PBEsol gives Ca substituting for K in KLaF4 [Pmn21] (1 in 4) a net spin magnetisation per cell of 0.926 μB and a largest local spin magnetic moment μ_spin of 0.212 μB.
LDA predicts that orthorhombic Al5PAs4(100) surface [Imm2] (4.0 Å film) (remark: doubtful: it includes the strain energy of another functional's geometry) has a surface formation energy of 0.77 J m⁻².
PBE predicts that Bi substituting for Si (next to 4 Si) in SnSi7 [P-43m] (1 in 28) has a substitution energy of 1.39 eV.
PBEsol predicts that a (11-20) surface slab of CoPd (about 8 Å thick, with Fe for the outermost Pd) has a magnetic moment of 1.50 μ_B/atom.
HSE06 gives orthorhombic GaAl2PAs2(100) surface [Imm2] (8.0 Å film) an ionization potential of 5.85 eV.
PBE+D3(BJ) predicts that neutral Se on the Te site (site 2 of 2) in monoclinic Hf2SSeTe2 [Cm] (36-atom cell, from the pure elements) has a defect formation energy of -0.76 eV.
HSE06@PBE predicts that orthorhombic GaAl4P3As2(100) surface [Imm2] (5.9 Å film) has an ionization potential of 5.92 eV.
PBE+D3(BJ) gives Sb incorporated on the Ta sublattice in hexagonal TaMoS2Te2 [P-6m2] (1 in 4) a substitution energy of 1.67 eV.
PBE+D3(BJ) gives a freestanding sheet of rhombohedral Bi3Se4 [R-3m] (1 layer) a nearest-neighbor distance averaged over all atoms of 2.903 Å, a thickness t measured between outermost atomic centres of 10.06 Å and a lattice constant a of 4.288 Å.
LDA gives a freestanding sheet of hexagonal InGaS2 [P63mc] (1 layer) (remark: doubtful) an electron affinity χ of 4.23 eV.
MACE-MPA-0+D3(BJ) (machine-learned potential) predicts that monoclinic Sn3SSe5 [Cm] has a bulk modulus B of 28 GPa.
PBE gives a neutral Mg vacancy defect in trigonal MgCd2O3 [P-3m1] (24-atom cell) a mean outward displacement of first-shell atoms from the defect site of 0.188 Å and a largest atomic shift in the host crystal of 0.188 Å.
r2SCAN gives a neutral Mg vacancy defect (next to 4 Ga, 4 K and 6 Mg) in rhombohedral K2Mg3Ga3 [R3m] (32-atom cell, from the pure elements) (remark: doubtful: it includes the strain energy of another functional's geometry) a defect formation energy of -0.01 eV.
PBEsol gives I incorporated on the Se sublattice (8-fold site) in orthorhombic Cu3Se2 [Cmm2] (1 in 12) a lattice constant a of 5.416 Å, a b-axis lattice constant of 5.482 Å, a c of 5.625 Å, an avg. dopant–NN distance (8 neighbors) of 2.867 Å and a relative change in volume per atom of 2.522 %.
PBE gives clinoenstatite-type MgGeO3(001) surface (7.7 Å film) an ionization potential of 6.41 eV.
PBE predicts that Bi incorporated on the Se sublattice in tetragonal ZnSe [I-4m2] (under -1% of biaxial strain in the (001) plane, 1 in 16) has a computed largest eigenvalue gap in the neighborhood of the Fermi level of 0.613 eV and a computed HOMO-LUMO gap of 0.000 eV. In the lab, undoped ZnSe (F-43m) shows a band gap of 2.58 eV (298 K).